{"compound": "the gas-phase reaction SiH2Br2 → SiHBr2 + H", "method": "RPBE//PBE0-D3(BJ)", "remark": "not checked against measurements", "enthalpy of reaction at 298 K [kJ mol⁻¹]": 337.7}
{"compound": "the gas-phase reaction Al(N(CH3)2)2(dmap) → AlH(N(CH3)2)(dmap) + CH3NCH2", "system": "dmap: 1-dimethylamino-2-propoxide", "method": "ωB97M-V//PBE0-D3(BJ)", "remark": "not checked against measurements", "enthalpy of reaction at 298 K [kJ mol⁻¹]": 163.4}
{"compound": "the gas-phase reaction Sc(OtBu)3 + NH3 → Sc(NH2)(OtBu)2 + tBuOH", "method": "r2SCAN-D4//PBE0-D3(BJ)", "remark": "not checked against measurements", "enthalpy of reaction at 298 K [kJ mol⁻¹]": 76.9}
{"compound": "gas-phase protolysis Ru(EtCp)(dmpd) + CH3OH → Ru(CH3O)(dmpd) + EtCpH", "system": "EtCpH: 1-ethylcyclopentadiene, dmpd: 2,4-dimethylpentadienyl", "method": "PBE0-D3(BJ)//ωB97X-D3(BJ)", "remark": "the same calculation in ωB97M-V missed its lab check on transition metals' reaction enthalpies", "ΔH_rxn at 298 K [kJ mol⁻¹]": 208.1}
{"compound": "gas-phase ligand-exchange reaction GeCl4 + Al(C2H5)3 → GeCl3CH2CH3 + Al(C2H5)2Cl", "method": "PBE0-D3(BJ)//ωB97X-D3(BJ)", "remark": "not checked against measurements", "ΔH_rxn at 298 K [kJ mol⁻¹]": -137.2}
{"compound": "the gas-phase reaction TaBr5 + H2 → TaHBr4 + HBr", "method": "ωB97M(2)//PBE0-D3(BJ)", "remark": "not checked against measurements", "enthalpy of reaction at 298 K [kJ mol⁻¹]": 108.6}
{"compound": "gas-phase reaction WMe6 + NH3 → WMe5(NH2) + CH4", "method": "CCSD(T)//PBE0-D3(BJ)", "remark": "not checked against measurements", "enthalpy of reaction at 298 K [kJ mol⁻¹]": -92.6}
{"compound": "gas-phase reaction Te(SiMe3)2 + H2O → Te(SiMe3)(OH) + SiHMe3", "method": "r2SCAN-D4//PBE0-D3(BJ)", "remark": "not checked against measurements", "enthalpy of reaction at 298 K [kJ mol⁻¹]": 136.5}